Calculations on Co$_{2}$Ni$_{2}$Ru (R-3m) with DFT-PBEsol (remark: not the ground state) yield a density of electronic states g(E) within roughly 0.2 eV on either side of the Fermi level of 1.426 states/eV per atom, a spin polarization near the Fermi level of -43.11 % and a largest local magnetic moment (spin contribution) of 1.398 Bohr magnetons.
Calculations on CrN$_{2}$Nb (Pmm2) (uniaxially strained by -1.2% along [001]) with WC yield a density of electronic states g(E) within roughly 0.2 eV on either side of the Fermi level of 0.448 states/eV per atom, a mean Fermi speed of 2.776 10⁵ m/s, an E$_{strain}$ of 2.419 meV atom⁻¹ and a stress along the uniaxial loading direction (positive for tension) of -6.977 GPa.
With LAK, we obtain for Ge$_{3}$Ni$_{4}$Si (Pm) a density of electronic states g(E) within roughly 0.2 eV on either side of the Fermi level of 0.263 states/eV per atom.
With DFT-PBEsol, we obtain for NiSi$_{4}$Ti$_{3}$ (Pm) ((100)-plane biaxial strain: -1.5%) a density of electronic states g(E) within roughly 0.2 eV on either side of the Fermi level of 0.467 states/eV per atom, an E$_{strain}$ of 5.852 meV atom⁻¹ and a half-trace of the in-plane stress tensor (compression negative) of -4.412 GPa.
Calculations on DyNiSb (F-43m) with DFT-r2SCAN yield a density of electronic states g(E) within roughly 0.2 eV on either side of the Fermi level of 2.439 states/eV per atom, a mean Fermi speed of 0.347 10⁵ m/s, a spin polarization near the Fermi level of -97.28 % and a largest local magnetic moment (spin contribution) of 4.914 Bohr magnetons.
Calculations on AlSiTi$_{3}$ (Pm-3m) with DFT (LDA) yield a density of electronic states g(E) within roughly 0.2 eV on either side of the Fermi level of 0.862 states/eV per atom.
With DFT-PBEsol, we obtain for CuMnP (P4/nmm) (uniaxially strained by +2.4% along [100]) a density of electronic states g(E) within roughly 0.2 eV on either side of the Fermi level of 0.297 states/eV per atom and a largest local magnetic moment (spin contribution) of 2.773 Bohr magnetons.
Calculations on SbVAs2F2 (P-6m2) (on the lattice of SbNbAs2F2) with LDA+U yield a density of electronic states g(E) within roughly 0.2 eV on either side of the Fermi level of 0.429 states/eV per atom.